At the r²SCAN level, the (110) NbPd2 surface [I4/mmm] (4.7 Å thick film) shows a mean distance to the closest neighbouring atom of 2.608 Å, a film thickness t from the outermost nuclear positions of 2.243 Å and a minimum interatomic distance of 2.608 Å.
At the r²SCAN level, the (110) surface of NbMo8 [I4/mmm] (20.0 Å film) shows a mean distance to the closest neighbouring atom of 2.698 Å, a film thickness t from the outermost nuclear positions of 17.81 Å and a minimum interatomic distance of 2.661 Å.
At the HSE level, the (100) surface of AlB5N6 [C2] (4.0 Å film) shows a mean distance to the closest neighbouring atom of 1.514 Å, a film thickness t from the outermost nuclear positions of 2.902 Å and a minimum interatomic distance of 1.475 Å.
At the GGA-PBEsol level, a (100) thin film of Ir8Rh (film thickness ~8 Å, {110}-oriented with respect to the parent cubic axes, Au in place of the outermost Ir) shows a mean distance to the closest neighbouring atom of 2.673 Å, a separation of the outermost nuclei along the surface normal of 7.047 Å and a dNN between a substituted site and the rest of the film of 2.778 Å.
At the r2SCAN+D3(BJ) level, a 2D sheet of SnZnTe2 [P6_3mc] (2L) shows a mean distance to the closest neighbouring atom of 2.705 Å, a separation of the outermost nuclei along the surface normal of 13.53 Å and an avg. interlayer spacing of 8.493 Å.
According to r2SCAN+D3(BJ), a 2D sheet of IrNi3Se8 [P-3m1] (3L) has a mean distance to the closest neighbouring atom of 2.386 Å, a separation of the outermost nuclei along the surface normal of 12.51 Å and an avg. interlayer spacing of 4.999 Å.
According to GGA-PBEsol, the (100) surface of Pu2Ni2Sn [P4/mbm] (10.6 Å film) (remark: not the ground state) has a mean distance to the closest neighbouring atom of 2.596 Å, a film thickness t from the outermost nuclear positions of 9.292 Å and a minimum interatomic distance of 2.389 Å.
At the HSE06+D3 level, a 2D sheet of NaTaBr6 [C2/m] (1-layer) shows a mean distance to the closest neighbouring atom of 2.561 Å, a separation of the outermost nuclei along the surface normal of 3.619 Å, a cell parameter a of 8.103 Å and a cell parameter along the b axis of 11.16 Å.
According to HSE, the (110) MgPb4Se5 surface [C2/m] (12.0 Å thick film) has a mean distance to the closest neighbouring atom of 2.779 Å, a film thickness t from the outermost nuclear positions of 10.96 Å and a minimum interatomic distance of 2.570 Å.
According to r²SCAN, the (010) surface of BaCo2Ga5 [Immm] (10.3 Å film) has a mean distance to the closest neighbouring atom of 2.449 Å, a film thickness t from the outermost nuclear positions of 9.174 Å and a minimum interatomic distance of 2.238 Å.
According to r²SCAN, the (100) U2W surface [I4/mmm] (5.1 Å thick film) has a mean distance to the closest neighbouring atom of 2.719 Å, a film thickness t from the outermost nuclear positions of 3.161 Å and a minimum interatomic distance of 2.681 Å.
According to r²SCAN, the (110) Sc4AsSe4 surface [I4/m] (6.0 Å thick film) has a mean distance to the closest neighbouring atom of 2.602 Å, a film thickness t from the outermost nuclear positions of 5.592 Å and a minimum interatomic distance of 2.568 Å.
At the GGA-PBEsol level, the (110) surface of VMn2As [Fm-3m] (12.0 Å film) (remark: doubtful) shows a mean distance to the closest neighbouring atom of 2.407 Å, a film thickness t from the outermost nuclear positions of 10.39 Å and a minimum interatomic distance of 2.361 Å.
According to GGA-PBEsol, the (110) FePt4Pd surface [P4/mmm] (7.7 Å thick film) has a mean distance to the closest neighbouring atom of 2.645 Å, a film thickness t from the outermost nuclear positions of 5.937 Å and a minimum interatomic distance of 2.573 Å.
According to GGA-PBEsol, the (110) surface of VIrCuGa [F-43m] (18.9 Å film) has a mean distance to the closest neighbouring atom of 2.523 Å, a film thickness t from the outermost nuclear positions of 17.09 Å and a minimum interatomic distance of 2.439 Å.
At the HSE level, the (110) surface of CsLiSeO4 [F-43m] (8.6 Å film) shows a mean distance to the closest neighbouring atom of 1.871 Å, a film thickness t from the outermost nuclear positions of 8.125 Å and a minimum interatomic distance of 1.614 Å.
According to GGA-PBEsol, the (100) surface of AgIn5Sb [I4mm] (8.2 Å film) (remark: doubtful: the cells may differ in a second way, such as a distortion that only some of them made, so their differences needn't come from the stated change) has a mean distance to the closest neighbouring atom of 2.991 Å, a film thickness t from the outermost nuclear positions of 8.872 Å and a minimum interatomic distance of 2.849 Å.
At the r²SCAN level, the (110) NbRu5Al4 surface [P4/mmm] (8.6 Å thick film) shows a mean distance to the closest neighbouring atom of 2.565 Å, a film thickness t from the outermost nuclear positions of 6.749 Å and a minimum interatomic distance of 2.526 Å.
At the HSE level, the (001) Sn3GeO8 surface [Immm] (10.0 Å thick film) shows a mean distance to the closest neighbouring atom of 1.956 Å, a film thickness t from the outermost nuclear positions of 9.125 Å and a minimum interatomic distance of 1.791 Å.
According to r²SCAN, the (010) Al2GaP2As surface [Imm2] (5.9 Å thick film) has a mean distance to the closest neighbouring atom of 2.361 Å, a film thickness t from the outermost nuclear positions of 4.488 Å and a minimum interatomic distance of 2.322 Å.
According to GGA-PBEsol, the (101) In2AlTe4 surface [I-42m] (5.7 Å thick film) has a mean distance to the closest neighbouring atom of 2.679 Å, a film thickness t from the outermost nuclear positions of 4.059 Å and a minimum interatomic distance of 2.615 Å.
According to GGA-PBEsol, a (101) film of Cu2Al5 (about 8 Å thick, with Co for the outermost Cu) has a mean distance to the closest neighbouring atom of 2.571 Å, a separation of the outermost nuclei along the surface normal of 7.654 Å and a dNN between a substituted site and the rest of the film of 2.402 Å.
At the r²SCAN level, the (110) surface of LaYRuCu [F-43m] (4.9 Å film) shows a mean distance to the closest neighbouring atom of 2.602 Å, a film thickness t from the outermost nuclear positions of 3.117 Å and a minimum interatomic distance of 2.439 Å.
At the HSE level, the (001) FrCdI3 surface [C2/m] (6.1 Å thick film) shows a mean distance to the closest neighbouring atom of 3.012 Å, a film thickness t from the outermost nuclear positions of 3.311 Å and a minimum interatomic distance of 2.747 Å.
According to r²SCAN, the (010) NiSn2 surface [Pnma] (8.0 Å thick film) has a mean distance to the closest neighbouring atom of 2.538 Å, a film thickness t from the outermost nuclear positions of 6.538 Å and a minimum interatomic distance of 2.501 Å.
At the HSE level, the (001) NaCuF3 surface [Pnma] (10.7 Å thick film) shows a mean distance to the closest neighbouring atom of 1.974 Å, a film thickness t from the outermost nuclear positions of 9.777 Å and a minimum interatomic distance of 1.852 Å.
At the GGA-PBEsol level, a (110) thin film of CeC2 (approx. thickness 10 Å, La instead of the outermost Ce) shows a mean distance to the closest neighbouring atom of 1.693 Å, a separation of the outermost nuclei along the surface normal of 8.210 Å and a dNN between a substituted site and the rest of the film of 2.496 Å.
At the r²SCAN level, the (100) surface of Y3CTe [Cmcm] (7.6 Å film) shows a mean distance to the closest neighbouring atom of 2.499 Å, a film thickness t from the outermost nuclear positions of 5.943 Å and a minimum interatomic distance of 2.268 Å.
At the GGA-PBEsol level, the (100) NdCuAl3 surface [I4mm] (6.3 Å thick film) shows a mean distance to the closest neighbouring atom of 2.559 Å, a film thickness t from the outermost nuclear positions of 4.429 Å and a minimum interatomic distance of 2.314 Å.
According to HSE, the (100) Sr4BiBr5 surface [C2/m] (9.2 Å thick film) has a mean distance to the closest neighbouring atom of 3.140 Å, a film thickness t from the outermost nuclear positions of 6.477 Å and a minimum interatomic distance of 3.084 Å.
At the r²SCAN level, the (110) Mg2La3In4 surface [C2/m] (9.0 Å thick film) shows a mean distance to the closest neighbouring atom of 3.048 Å, a film thickness t from the outermost nuclear positions of 7.317 Å and a minimum interatomic distance of 2.830 Å.
At the r²SCAN level, the (11-20) surface of Sr2P [R-3m] (11.1 Å film) shows a mean distance to the closest neighbouring atom of 2.925 Å, a film thickness t from the outermost nuclear positions of 8.803 Å and a minimum interatomic distance of 2.846 Å.